According to r2SCAN, a barium atom occupying a potassium lattice site in CrF₆K₂Li (space group Fm3̄m) (substituted fraction x = 1/8) has a total spin magnetic moment of the cell of 13 μ_B and a largest atomic spin magnetic moment of 3.080 μ_B.
According to r²SCAN+D3(BJ)-ATM, NbRhRuSc (space group F4̄3m) has an electronic DOS in a window of about ±0.2 eV centered on the Fermi energy of 0.784 states/eV per atom and a ⟨v_F⟩ of 3.337 10⁵ m/s.
According to BEEF-vdW, the neutral germanium vacancy (site 4 of 7) in Ge₁₁Sn (space group R3) (48-site supercell, μ_Sn at the Sn-rich limit) (remark: doubtful: it includes the strain energy of another functional's geometry) has a ΔE_f of 1.41 eV.
At the HSE06 level, V2CuGa (space group P21/m) (remark: doubtful: it includes the strain energy of another functional's geometry) shows a formation enthalpy of -0.16 eV per atom.
According to PET-MAD-S 1.6 (machine-learned potential), an aluminum atom occupying a gallium lattice site in AsGaInSb (space group Pmn2₁) (substituted fraction x = 1/8) has a substitution energy E_sub of -0.27 eV.
According to r2SCAN, neutral palladium on the silver site in Ag₃Pd (space group P6₃/mmc) (24-atom simulation cell) has an average displacement of first-nearest-neighbor atoms away from the defect site of -0.014 Å and a displacement d_max of the most displaced host atom of 0.027 Å.
According to mBEEF, BaIO₆Rh (space group P312) (remark: doubtful: it includes the strain energy of another functional's geometry) has a formation enthalpy of -1.48 eV per atom.
At the mBEEF level, a neutral V vacancy in VW2Si6 (space group C222) (36-atom cell) shows an electronic DOS in a window of about ±0.4 eV centered on the Fermi energy of 0.290 states/eV per atom.
According to vdW-DF2, a neutral interstitial fluorine atom in Ge₉Si₂Sn (space group P4̄m2) (48-atom supercell, elemental reference states) (remark: doubtful: it includes the strain energy of another functional's geometry) has a ΔE_f of -2.25 eV.
At the PBEsol level, Cl₂In₂S₇Sb₄Se (space group P1) shows a ΔH_mix relative to Sb₂InSe₄Cl (C2/m) and Sb₂InS₄Cl (C2/m) of 4.331 meV per atom.
According to LDA, the (10-11) surface of LiSnAs (space group R-3m) (14.4 Å film) has a VBM depth below vacuum of 3.78 eV.
According to PBEsol, the (010) surface of Ag₂Ba₄N (space group P2₁/m) (d_slab = 3.8 Å) (remark: doubtful: the cells may differ in a second way, such as a distortion that only some of them made, so their differences needn't come from the stated change) has a surface energy per unit area of 0.37 J/m^2.
According to SevenNet-l3i5 (machine-learned potential), Mo₃ReSn₄W₄ (space group Amm2) has a Voigt–Reuss–Hill shear modulus of 38.21 GPa, a VRH Young's modulus of 104.0 GPa, a largest normal-mode wavenumber at the simulation cell's Brillouin-zone center of 207.2 cm-1, a ΔH_mix relative to WMoSn (I4/mmm) and WReSn (I4/mmm) of 26.34 meV per atom, a Poisson's ratio (Voigt–Reuss–Hill average) of 0.361 and a longitudinal sound velocity v_l (polycrystalline) of 3.815 km s⁻¹.
At the PBEsol level, SnTi₂ (space group P6₃/mmc) shows an electronic DOS in a window of about ±0.4 eV centered on the Fermi energy of 0.903 states/eV per atom.
At the r²SCAN+rVV10 level, a magnesium atom occupying a cadmium lattice site in As₂Cd (space group I4₁22) (substituted fraction x = 1/8) shows a substitution energy E_sub of -0.84 eV.
According to HSE06, the (110) surface of HfN₄Ti₂Zr (space group P4mm) (d_slab = 6.6 Å) has an electronic DOS in a window of about ±0.2 eV centered on the Fermi energy of 0.241 states/eV per atom.
At the PBEsol level, Fe₄MnNi₁₅ (space group P4/mmm) shows a B_0 of 220 GPa.
At the r2SCAN level, the (101̄0) surface of PRuTi (space group P6̄2m) (d_slab = 21.5 Å) shows an average nearest-neighbor distance of 2.434 Å, a vertical distance between the film's topmost and bottommost nuclei of 20.10 Å and a shortest interatomic contact of 2.344 Å.
According to optB86b-vdW, Heusler AlFe₂Mn (remark: not the ground state) has an electronic DOS in a window of about ±0.4 eV centered on the Fermi energy of 0.889 states/eV per atom, a spin polarization near the Fermi level of 69.93 % and a largest atomic spin magnetic moment of 2.146 μ_B.
At the LAK level, O₈PSr₃V (space group R3m) (remark: doubtful: it includes the strain energy of another functional's geometry) shows a formation enthalpy of -3.21 eV per atom.
According to vdW-DF3-opt2, Mg8Sb3AsN2 (space group Amm2) has an electronic DOS in a window of about ±0.4 eV centered on the Fermi energy of 0.406 states/eV per atom.
At the PBEsol level, the neutral tellurium vacancy (site 1 of 2) in S₂SbTe₃Y₆ (space group C2/m) (36-atom simulation cell) shows an electronic DOS in a window of about ±0.4 eV centered on the Fermi energy of 0.450 states/eV per atom.
According to r²SCAN+D3(BJ), GeY₂Zn (space group C2/m) has an electronic DOS in a window of about ±0.4 eV centered on the Fermi energy of 0.477 states/eV per atom.
According to LDA, an antimony atom occupying a sulfur lattice site in Ga₄SSe₂Te (space group P3m1) (substituted fraction x = 1/4) has a calculated ε(lowest unoccupied) − ε(highest occupied) of 0.000 eV.